DFT results

Task: estimate the PET-OMat-S (machine-learned potential) result for the TaNiCu(11-20) surface [P-6m2] (8.3 Å thick film).
Answer: specific surface energy 2.23 J/m^2

Task: estimate the v2-sregTM result for a neutral platinum-site vacancy (V_Pt) in PtAl4Si [R-3m] (24 atoms per supercell).
Answer: DOS within ~0.4 eV of EF 0.317 states/eV per atom

Task: estimate the DFT-r2SCAN result for TiAuAl2 [P4/mmm].
Answer: DOS within ~0.4 eV of EF 0.451 states/eV per atom

Task: estimate the DFT-r2SCAN result for hafnium replacing niobium (Hf_Nb) in Sc2NbSi2 [P4/mbm] (1/6 substitution).
Answer: DOS within ~0.4 eV of EF 0.772 states/eV per atom

Task: estimate the DFT-HSE06 result for arsenic replacing selenium (As_Se) (site 2 of 4) in Ta3RuSe8 [Cm] (1/16 substitution) (remark: doubtful: it includes the strain energy of another functional's geometry).
Answer: substitution energy E_sub 1.67 eV

Task: estimate the DFT-r2SCAN result for a neutral oxygen-site vacancy (V_O) (next to 3 Mg and 1 Zn) in ordered Mg0.5Zn0.5O [P6_3mc] (32 atoms per supercell).
Answer: average outward displacement of the defect's nearest neighbors -0.066 angstrom and largest atomic shift in the host crystal 0.280 angstrom

Q: What does DFT (LDA) give for Sc4CSe3 [I4/mmm]?
A: The DOS within ~0.4 eV of EF is 0.384 states/eV per atom.

Q: What does DFT-PBEsol give for the YCo2Zn(11-20) surface [R3m] (6.0 Å thick film)?
A: The magnetic moment is 0.55 μ_B/atom.

Task: estimate the DFT-r2SCAN result for a neutral Mg-on-Cu antisite in Mg3Y2Cu [R-3m] (24-atom cell).
Answer: DOS within ~0.4 eV of EF 0.847 states/eV per atom

Q: What does DFT (LDA) give for a 2D sheet of diarsenic triselenide [P-3m1] (N = 3 layers)?
A: The EA is 4.86 eV.

Q: What does DFT-r2SCAN give for Al substituting for Ta in rock-salt TaC [Fm-3m] (3.7% Al)?
A: The DOS within ~0.4 eV of EF is 0.285 states/eV per atom.

Q: What does r²SCAN+SOC give for a neutral palladium-site vacancy (V_Pd) (site 2 of 4) in MgHf2Pd9 [P4/mmm] (24 atoms per supercell)?
A: The DOS within ~0.4 eV of EF is 0.430 states/eV per atom.

Q: What does DFT-PBEsol give for ordered ScPd4ZnIn0.5Ga1.5 [Immm]?
A: The DOS within ~0.4 eV of EF is 0.372 states/eV per atom and the ΔE_mix vs. Immm ScPd4ZnGa2 and Immm ScPd4ZnIn2 is 3.644 meV per atom.

Task: estimate the DFT-r2SCAN result for Pd3CuO [Pm-3m].
Answer: DOS within ~0.4 eV of EF 0.522 states/eV per atom

Q: What does DFT-r2SCAN give for the ZrPdSb(001) surface [Pnma] (7.9 Å thick film)?
A: The specific surface energy is 1.53 J/m^2.

Task: estimate the DFT-PBEsol result for tin replacing aluminum (Sn_Al) (site 4 of 4) in WMoPtAl9 [P312] (1/27 substitution).
Answer: substitution energy E_sub 0.95 eV